Calculated properties

crystal; symmetry; case; method; calculated bandgap energy [eV]
ScTaPtZn; P4mm; -; r2SCAN meta-GGA; 0.0
ZrSi2O6; C222, orthorhombic; -3% [010] uniaxial strain; DFT (PBEsol); 5.0
LuYOsMg; F-43m; -0.8% uniaxial strain along [110]; DFT (PBEsol); 0.0
Pt3NiGeSi3; Pm, monoclinic; biaxial ε_∥ = -1.6%, (001) plane; DFT (PBE); 0.0